- Mg-Pt-Pd compound Mg3PtPd (space group Cmcm, no. 63): r2SCAN meta-GGA lattice parameter a 4.574 angstrom, length of lattice vector b 15.95 angstrom, unit-cell parameter c 4.571 angstrom, calculated density 7.457 g/cm³, mean distance to the closest neighbouring atom 2.697 angstrom, minimum nearest-neighbour distance 2.676 angstrom
- Sr-Ag-Zn compound Sr5Ag2Zn (space group Fmmm, no. 69), yttrium-on-strontium substitution (9-fold site), site fraction 1/20: DFT (PBEsol) energy of substitution 0.47 eV